Simulation summary

Q: What does DFT (PBEsol) give for polar o-Hf$_{0.5}$Zr$_{0.5}$O$_2$ co-doped with cation-site Sc (6.25%) and anion-site H (3.12%) (cell and ions relaxed to zero stress, single Hf$_{15}$Zr$_{15}$Sc$_2$O$_{62}$H$_2$ SQS cell) (remark: not checked against measurements)?
A: The isotropic aggregate bulk modulus, (K$_V$ + K$_R$)/2 is 210 GPa and the arithmetic mean of the Voigt and Reuss shear moduli is 104 GPa.

Task: estimate the r²SCAN+rVV10 result for the P21/c monoclinic phase of Hf$_{0.5}$Zr$_{0.5}$O$_2$ with Pr dopants at 12.5% of cation sites and charge-neutralizing O vacancies at 3.12% of sites (cell and ions relaxed to zero stress, single Hf$_{14}$Zr$_{14}$Pr$_4$O$_{62}$ SQS cell) (remark: not checked against measurements).
Answer: isotropic aggregate bulk modulus, (K$_V$ + K$_R$)/2 175 GPa and arithmetic mean of the Voigt and Reuss shear moduli 84 GPa

Task: estimate the r²SCAN+rVV10 result for monoclinic (P21/c) Hf0.5Zr0.5O2 with Eu on 12.5% of the cation sites and compensating vacancies on 3.12% of the O sites (stress-free, one quasi-random Hf14Zr14Eu4O62 cell) (remark: not checked against measurements).
Answer: isotropic aggregate bulk modulus, (K$_V$ + K$_R$)/2 181 GPa and arithmetic mean of the Voigt and Reuss shear moduli 87 GPa

Q: What does r²SCAN+rVV10 give for t-Hf$_{0.75}$Zr$_{0.25}$O$_2$:Ca (P42/nmc) with 6.25% Ca on the cation sublattice and 3.12% charge-compensating V_O on the O sublattice (cell and ions relaxed to zero stress, single Hf$_{23}$Zr$_7$Ca$_2$O$_{62}$ SQS cell) (remark: not checked against measurements; the tetragonal cell is distorted, and is tetragonal only on average)?
A: The isotropic aggregate bulk modulus, (K$_V$ + K$_R$)/2 is 210 GPa and the arithmetic mean of the Voigt and Reuss shear moduli is 84 GPa.

Task: estimate the r2SCAN meta-GGA result for polar orthorhombic (Pca21) Hf0.5Zr0.5O2 with Ga on 3.12% of the cation sites, Sc on 3.12% of the cation sites and compensating vacancies on 1.56% of the O sites (stress-free, one quasi-random Hf15Zr15GaScO63 cell) (remark: not checked against measurements).
Answer: isotropic aggregate bulk modulus, (K$_V$ + K$_R$)/2 206 GPa and arithmetic mean of the Voigt and Reuss shear moduli 100 GPa

Task: estimate the DFT (PBEsol) result for polar orthorhombic (Pca21) Hf0.5Zr0.5O2 with Se on 6.25% of the anion sites (stress-free, one quasi-random Hf16Zr16O60Se4 cell) (remark: not checked against measurements).
Answer: isotropic aggregate bulk modulus, (K$_V$ + K$_R$)/2 188 GPa and arithmetic mean of the Voigt and Reuss shear moduli 74 GPa

Task: estimate the HSE06 hybrid DFT result for Ge-doped polar orthorhombic Hf$_{0.75}$Zr$_{0.25}$O$_2$ (Pca2₁) with Ge on 3.12% of cation sites (cell and ions relaxed to zero stress, single Hf$_{23}$Zr$_8$GeO$_{64}$ SQS cell) (remark: not checked against measurements).
Answer: isotropic aggregate bulk modulus, (K$_V$ + K$_R$)/2 200 GPa and arithmetic mean of the Voigt and Reuss shear moduli 107 GPa

Q: What does DFT-LDA give for polar o-ZrO$_2$ co-doped with cation-site Al (3.12%) and anion-site H (1.56%) (cell and ions relaxed to zero stress, single Zr$_{31}$AlO$_{63}$H SQS cell) (remark: not checked against measurements)?
A: The isotropic aggregate bulk modulus, (K$_V$ + K$_R$)/2 is 218 GPa and the arithmetic mean of the Voigt and Reuss shear moduli is 107 GPa.

Q: What does r2SCAN meta-GGA give for polar orthorhombic (Pca21) ZrO2 with Si on 3.12% of the cation sites and Ti on 3.12% of the cation sites (stress-free, one quasi-random Zr30SiTiO64 cell) (remark: not checked against measurements; the polar phase is strongly distorted)?
A: The isotropic aggregate bulk modulus, (K$_V$ + K$_R$)/2 is 193 GPa and the arithmetic mean of the Voigt and Reuss shear moduli is 75 GPa.

Q: What does DFT-LDA give for polar o-Hf$_{0.5}$Zr$_{0.5}$O$_2$ co-doped with cation-site Al (6.25%) and anion-site H (3.12%) (cell and ions relaxed to zero stress, single Hf$_{15}$Zr$_{15}$Al$_2$O$_{62}$H$_2$ SQS cell) (remark: not checked against measurements)?
A: The isotropic aggregate bulk modulus, (K$_V$ + K$_R$)/2 is 222 GPa and the arithmetic mean of the Voigt and Reuss shear moduli is 104 GPa.

Task: estimate the DFT (PBEsol) result for Si-doped polar orthorhombic Hf$_{0.75}$Zr$_{0.25}$O$_2$ (Pca2₁) with Si on 3.12% of cation sites (cell and ions relaxed to zero stress, single Hf$_{23}$Zr$_8$SiO$_{64}$ SQS cell) (remark: not checked against measurements).
Answer: isotropic aggregate bulk modulus, (K$_V$ + K$_R$)/2 201 GPa and arithmetic mean of the Voigt and Reuss shear moduli 100 GPa

Task: estimate the DFT (PBEsol) result for polar orthorhombic (Pca21) Hf$_{0.5}$Zr$_{0.5}$O$_2$ with Ca on 6.25% of the cation sites and Ta on 12.5% of the cation sites (cell and ions relaxed to zero stress, single Hf$_{13}$Zr$_{13}$Ta$_4$Ca$_2$O$_{64}$ SQS cell) (remark: not checked against measurements).
Answer: isotropic aggregate bulk modulus, (K$_V$ + K$_R$)/2 201 GPa and arithmetic mean of the Voigt and Reuss shear moduli 101 GPa

Task: estimate the r²SCAN+rVV10 result for HfO$_2$ in the tetragonal P42/nmc phase with 6.25% scandium and 3.12% molybdenum substitution on the cation sublattice (cell and ions relaxed to zero stress, single Hf$_{29}$Sc$_2$MoO$_{64}$ SQS cell) (remark: not checked against measurements).
Answer: isotropic aggregate bulk modulus, (K$_V$ + K$_R$)/2 195 GPa and arithmetic mean of the Voigt and Reuss shear moduli 52 GPa

Task: estimate the r²SCAN+rVV10 result for ZrO$_2$:Mg,Nb (6.25 and 12.5 cat%, respectively) in the monoclinic P21/c phase (cell and ions relaxed to zero stress, single Zr$_{26}$Nb$_4$Mg$_2$O$_{64}$ SQS cell) (remark: not checked against measurements).
Answer: isotropic aggregate bulk modulus, (K$_V$ + K$_R$)/2 165 GPa and arithmetic mean of the Voigt and Reuss shear moduli 90 GPa